Calculated properties

- cubic Ge (#227), diffusion of interstitial Mg, diamond-cubic, 2+ charge state: HSE06 hybrid DFT ΔEm for 3D migration 0.80 eV
- cubic As1 B1 (#216), diffusion of interstitial Li, zinc-blende, 1+ charge state: r2SCAN meta-GGA ΔEm for 3D migration 1.39 eV
- Al2 O3, V(O) migration, corundum, 2+ charge state: HSE06 hybrid DFT (remark: not checked against measurements) 1NN hop barrier (d = 2.53 Å) 0.98 eV
- As1 Ga1, diffusion of interstitial P, zinc-blende, 1- charge state: CCSD(T) embedded in RPA+ ΔEm for three-dimensional migration 0.88 eV
- O1 Zn1, diffusion of interstitial Zr, wurtzite, 4+ charge state: r2SCAN meta-GGA (remark: In r2SCAN another form that isn't compact lies up to 0.4 eV below the one that the barrier counts from; this method missed its lab check) migration energy within the (0 0 1) plane 1.39 eV
- Mg1 O1, diffusion of interstitial Co, rock-salt, neutral charge state, unpaired electrons: 1: CCSD(T) embedded in RPA+ (remark: The program warned of embedding_open_shell_cut; this method missed its lab check) ΔEm for three-dimensional migration 0.11 eV
- Al1 N1, Al-vacancy-assisted migration of Al-site Y, wurtzite, 3- charge state: r2SCAN meta-GGA (remark: this method missed its lab check) migration energy within the (0 0 1) plane 2.86 eV
- hexagonal N4 Si3 (#176), diffusion of interstitial S, β-phase, 2- charge state: HSE06 hybrid DFT migration barrier height along [0 0 1] 0.09 eV
- rhombohedral Sb4 Te3 (#166), diffusion of interstitial Sb, path: the easiest: r²SCAN+rVV10 on a learned potential's paths migration barrier 0.50 eV
- Y2O3, Ag migration by the interstitial mechanism, bixbyite, charge +1: CCSD(T) embedded in RPA+ (remark: this method missed its lab check) ΔEm for three-dimensional migration 0.53 eV
- Hf1 O2, diffusion of interstitial Co, monoclinic, 2+ charge state, unpaired electrons: 1: RPA+ on HSE06's orbitals (remark: If the spin changes on the way, to 3 unpaired electrons, the barrier in r2SCAN could be as low as 3.10 eV; If the spin changes on the way, to 3 unpaired electrons, the barrier in HSE06 could be as low as 2.89 eV; In earlier runs, with structures that HSE06 relaxed itself, its barrier was 3.42 eV, so r2SCAN's may not suit this or the later methods; this method missed its lab check) E_mig for diffusion along [1 0 1] 3.68 eV
- L12 Cu3Ag (Pm-3m), Cu migration by the interstitial mechanism, path: the easiest: r²SCAN on a learned potential's paths migration barrier 0.16 eV